BaIr2In5(100) surface (Immm), film thickness 10.9 Å; CHGNet 0.3.0 (machine-learned potential); surface energy per unit area 0.45 J m⁻²
BaAuZnGa2 (I-4m2), (100) surface, 6.9 Å film; N12 (remark: doubtful: it includes the strain energy of another functional's geometry); surface energy per unit area 0.74 J m⁻²
CoNi2Te2(010) surface (Ibam), film thickness 10.4 Å; HISS (remark: doubtful: it includes the strain energy of another functional's geometry); surface energy per unit area 0.37 J m⁻²
NpSe(110) surface (Fm-3m), film thickness 10.1 Å; DFT-LDA (remark: doubtful: it includes the strain energy of another functional's geometry); surface energy per unit area 1.47 J m⁻²
La3Ru2Cu4(110) surface (C2/m), film thickness 7.8 Å; r²SCAN+SOC; surface energy per unit area 1.10 J m⁻²
BaMnAs2O8(100) surface (C2/m), film thickness 12.1 Å; DFT (PBEsol) (remark: not the ground state); surface energy per unit area 1.05 J m⁻²
HgZnSeTe(010) surface (Pmn21), film thickness 8.7 Å; r2SCAN meta-GGA; surface energy per unit area 0.15 J m⁻²
HfNb2P(010) surface (Cmcm), film thickness 4.9 Å; TM (remark: doubtful: it includes the strain energy of another functional's geometry); surface energy per unit area 2.61 J m⁻²
MgYNi2Ga2 (P-3m1), (10-10) surface, 3.6 Å film; DFT (PBEsol); surface energy per unit area 1.79 J m⁻²
Rh3Ni7(110) surface (C2/m), film thickness 13.8 Å; DFT (PBEsol); surface energy per unit area 2.66 J m⁻²
Ca2Au2PSb(11-20) surface (P3m1), film thickness 8.9 Å; rev-vdW-DF2 (remark: doubtful: it includes the strain energy of another functional's geometry); surface energy per unit area 0.74 J m⁻²
NaBaAgSnSe4(100) surface (I-4), film thickness 14.8 Å; PBEsol+D3(BJ)+SOC; surface energy per unit area 0.52 J m⁻²
Zr3CoNi2Al3(10-10) surface (P-62m), film thickness 11.7 Å; PET-OMat-S (machine-learned potential); surface energy per unit area 1.90 J m⁻²
Ni2CuIn2 (P3m1), (11-20) surface, 6.3 Å film; DFT-LDA (remark: doubtful: it includes the strain energy of another functional's geometry); surface energy per unit area 1.39 J m⁻²
IrPd2Te6 (P-31m), (10-10) surface, 18.5 Å film; DFT-LDA (remark: doubtful: it includes the strain energy of another functional's geometry); surface energy per unit area 0.85 J m⁻²
RhAsTe(001) surface (P213), film thickness 6.2 Å; DFT (PBEsol); surface energy per unit area 0.98 J m⁻²
V2Mo3Cr4(10-10) surface (P-3m1), film thickness 14.5 Å; HSE06 hybrid DFT (remark: doubtful: it includes the strain energy of another functional's geometry); surface energy per unit area 3.48 J m⁻²
SrMgGe3(001) surface (Cmcm), film thickness 4.0 Å; DFT (PBEsol); surface energy per unit area 0.77 J m⁻²
SnTe3(001) surface (P4/nmm), film thickness 12.9 Å; r2SCAN meta-GGA; surface energy per unit area 0.10 J m⁻²
PdIn2(010) surface (Fddd), film thickness 7.4 Å; WC (remark: doubtful: it includes the strain energy of another functional's geometry); surface energy per unit area 0.95 J m⁻²
CaAuZn2(010) surface (Cmcm), film thickness 9.9 Å; HSE06 hybrid DFT (remark: doubtful: it includes the strain energy of another functional's geometry); surface energy per unit area 0.68 J m⁻²
LaY4Al2 (R-3m), (11-20) surface, 8.0 Å film; HSE12s (remark: doubtful: it includes the strain energy of another functional's geometry); surface energy per unit area 1.06 J m⁻²
V-phase Sc2AlSi2(100) surface, film thickness 13.1 Å; TM (remark: doubtful: it includes the strain energy of another functional's geometry); surface energy per unit area 1.77 J m⁻²
Nb3MoRu(110) surface (Cmcm), film thickness 8.7 Å; r²SCAN+SOC; surface energy per unit area 2.84 J m⁻²
TiTa6Nb2(0001) surface (P-3m1), film thickness 17.0 Å; r2SCAN meta-GGA; surface energy per unit area 2.76 J m⁻²
BaPd2Au(10-10) surface (R-3m), film thickness 8.0 Å; PET-OMat-S (machine-learned potential); surface energy per unit area 0.91 J m⁻²
Ta8Pt(001) surface (Fmmm), film thickness 20.5 Å; EAM (force field); surface energy per unit area 2.05 J m⁻²
MoPt3Ni3(0001) surface (P63/m), film thickness 10.7 Å; DFT (PBEsol); surface energy per unit area 2.09 J m⁻²
HfZrRuRh(110) surface (F-43m), film thickness 9.1 Å; HSE06 hybrid DFT (remark: doubtful: it includes the strain energy of another functional's geometry); surface energy per unit area 1.75 J m⁻²
Ca4Mg5Sc(110) surface (P4/mmm), film thickness 8.0 Å; r2SCAN meta-GGA; surface energy per unit area 0.70 J m⁻²
CaRuGa2(11-20) surface (R-3m), film thickness 10.5 Å; TM (remark: doubtful: it includes the strain energy of another functional's geometry); surface energy per unit area 1.51 J m⁻²
Y3Cu2(110) surface (Cmmm), film thickness 8.5 Å; DFT (PBEsol); surface energy per unit area 1.28 J m⁻²